(110) MnNi<sub>2</sub>Zn surface (space group Fm-3m), 8.0 Å film by LDA => D(E) averaged from about 0.2 eV below to about 0.2 eV above E<sub>F</sub> 0.605 states/eV per atom, highest spin moment of any atom 3.532 μ_B
Al<sub>4</sub>Ca (space group I4/mmm) by PBEsol => D(E) averaged from about 0.2 eV below to about 0.2 eV above E<sub>F</sub> 0.321 states/eV per atom
(100) IrRu<sub>3</sub> surface (space group Imm2), 8.1 Å film by r2SCAN => D(E) averaged from about 0.2 eV below to about 0.2 eV above E<sub>F</sub> 1.442 states/eV per atom
(100) CoMo<sub>2</sub>Ni surface (space group I4/mmm), 3.7 Å film by PBEsol+SOC (remark: doubtful) => D(E) averaged from about 0.2 eV below to about 0.2 eV above E<sub>F</sub> 1.101 states/eV per atom
(110) FeZn<sub>4</sub>Zr<sub>5</sub> surface (space group P4/mmm), 9.2 Å film by r²SCAN+rVV10 => D(E) averaged from about 0.2 eV below to about 0.2 eV above E<sub>F</sub> 0.570 states/eV per atom, near-E<sub>F</sub> spin polarization -8.05 %, highest spin moment of any atom 2.168 μ_B
Ni8Sn2Sb (space group Immm), (001) surface, 16.4 Å film by r2SCAN => D(E) averaged from about 0.2 eV below to about 0.2 eV above E<sub>F</sub> 0.741 states/eV per atom
(010) Cr<sub>5</sub>V surface (space group Cmmm), 18.0 Å film by HSE06 => D(E) averaged from about 0.2 eV below to about 0.2 eV above E<sub>F</sub> 0.436 states/eV per atom
In<sub>2</sub>LaPd, slab model of the (001) surface, about 11 Å thick, with Cd for the outermost In by HSE06 (remark: doubtful) => D(E) averaged from about 0.2 eV below to about 0.2 eV above E<sub>F</sub> 0.557 states/eV per atom
(110) AgAu<sub>4</sub>Ni surface (space group P4/mmm), 8.1 Å film by HSE06 => D(E) averaged from about 0.2 eV below to about 0.2 eV above E<sub>F</sub> 0.317 states/eV per atom
Au<sub>4</sub>MgTi (space group Cmmm) by PBEsol => D(E) averaged from about 0.2 eV below to about 0.2 eV above E<sub>F</sub> 0.379 states/eV per atom, isotropic shear modulus μ (Hill approximation) 46.14 GPa, E<sub>VRH</sub> 125.5 GPa, Poisson's ratio (Hill) 0.359, isotropic aggregate V<sub>P</sub> 3.835 km s⁻¹, S-wave velocity of the polycrystalline material 1.796 km s⁻¹
BaAuGa2 (space group Cmcm) by PBEsol => D(E) averaged from about 0.2 eV below to about 0.2 eV above E<sub>F</sub> 0.443 states/eV per atom, isotropic shear modulus μ (Hill approximation) 22.00 GPa, E<sub>VRH</sub> 57.81 GPa, Poisson's ratio (Hill) 0.314, isotropic aggregate V<sub>P</sub> 3.140 km s⁻¹, S-wave velocity of the polycrystalline material 1.634 km s⁻¹
Ge<sub>2</sub>TiZr<sub>2</sub> (space group P4/mbm) by OFR2 => D(E) averaged from about 0.2 eV below to about 0.2 eV above E<sub>F</sub> 0.969 states/eV per atom
IrNiSb<sub>2</sub>Sr, slab model of the (100) surface, about 11 Å thick (on the ordered crystal's own axes), with Rh for the outermost Ir by PBEsol => D(E) averaged from about 0.2 eV below to about 0.2 eV above E<sub>F</sub> 0.655 states/eV per atom
(001) Ga<sub>6</sub>Ir<sub>4</sub>Y surface (space group I-42m), 13.8 Å film by HSE06 => D(E) averaged from about 0.2 eV below to about 0.2 eV above E<sub>F</sub> 0.444 states/eV per atom
C<sub>3</sub>Hf<sub>2</sub>Nb (space group I4/mmm) by PBEsol => D(E) averaged from about 0.2 eV below to about 0.2 eV above E<sub>F</sub> 0.240 states/eV per atom, isotropic shear modulus μ (Hill approximation) 210.4 GPa, E<sub>VRH</sub> 503.8 GPa, C11 544.2 GPa, C12 173.8 GPa, C13 109.4 GPa
(100) Al<sub>4</sub>Ir<sub>3</sub>Rh surface (space group I4/mmm), 6.3 Å film by HSE12 => D(E) averaged from about 0.2 eV below to about 0.2 eV above E<sub>F</sub> 0.330 states/eV per atom
LaPdSb<sub>2</sub>, slab model of the (100) surface, about 9 Å thick by r2SCAN => D(E) averaged from about 0.2 eV below to about 0.2 eV above E<sub>F</sub> 0.671 states/eV per atom
Nb<sub>2</sub>Ta<sub>2</sub>Ti (space group C2/m) by r²SCAN+SOC => D(E) averaged from about 0.2 eV below to about 0.2 eV above E<sub>F</sub> 1.429 states/eV per atom
(010) ordered In<sub>0.5</sub>Ga<sub>0.5</sub>As surface (space group Amm2), 8.2 Å film by r2SCAN => D(E) averaged from about 0.2 eV below to about 0.2 eV above E<sub>F</sub> 0.335 states/eV per atom
(100) Mg<sub>2</sub>SrZn<sub>2</sub> surface (space group I4/mmm), 8.8 Å film by optB88-vdW => D(E) averaged from about 0.2 eV below to about 0.2 eV above E<sub>F</sub> 0.707 states/eV per atom
Al<sub>3</sub>PdSi<sub>2</sub>Y<sub>3</sub>, slab model of the (10-10) surface, about 12 Å thick (on the ordered crystal's own axes), with Gd for the outermost Y by r2SCAN => D(E) averaged from about 0.2 eV below to about 0.2 eV above E<sub>F</sub> 0.282 states/eV per atom, near-E<sub>F</sub> spin polarization -5.21 %, highest spin moment of any atom 7.154 μ_B
Fe<sub>2</sub>NiPd<sub>3</sub> (space group C2/m) by r2SCAN => D(E) averaged from about 0.2 eV below to about 0.2 eV above E<sub>F</sub> 0.703 states/eV per atom, near-E<sub>F</sub> spin polarization -66.03 %, isotropic shear modulus μ (Hill approximation) 67.85 GPa, E<sub>VRH</sub> 181.0 GPa, highest spin moment of any atom 3.453 μ_B, Poisson's ratio (Hill) 0.334
(100) Co<sub>2</sub>Si<sub>2</sub>Y surface (space group I4/mmm), 5.7 Å film by PBEsol => D(E) averaged from about 0.2 eV below to about 0.2 eV above E<sub>F</sub> 0.897 states/eV per atom
Ir2Co, (110) film, about 9 Å thick ({100} on the underlying cubic axes), with Fe for the outermost Co by HSE06 => D(E) averaged from about 0.2 eV below to about 0.2 eV above E<sub>F</sub> 0.651 states/eV per atom, near-E<sub>F</sub> spin polarization 12.57 %, highest spin moment of any atom 3.555 μ_B